DFT results

r²SCAN run on YRuCuSi2 in I-4m2 finished: volume = 15.9 Å³/atom